| compound | space group | system | method | result |
|---|---|---|---|---|
| hexagonal ZrScInC | #187 | (10-10)-plane biaxial strain: -1% | r2SCAN meta-GGA | density of states within about 0.2 eV of the Fermi energy 0.539 states/eV per atom; strain energy 2.901 meV per atom; mean in-plane normal stress in the tension-positive convention -2.470 GPa |
| tetragonal V2AgO4 | #141 | spin-restricted | DFT (PBE) | calculated Eg 0.00 eV |